Computed values

HSE06 run on SrCrO3 in P21/m finished: theoretical band-gap energy = 1.93 eV
r²SCAN+rVV10 run on NaCmCl4 in P-1 finished: average volume per atom = 25.3 Å^3/atom
r²SCAN+rVV10 run on CH6N8O5 in P21/m finished: modulus of rigidity = 9.7 GPa, modulus of elasticity = 25.2 GPa, lateral contraction ratio ν = 0.31, density = 1.84 g/cm^3, bulk modulus B = 18.8 GPa, elastic anisotropy (universal index) = 6.2
r²SCAN run on La3Cu4Al4 in I-43m finished: heat of formation = -0.35 eV atom⁻¹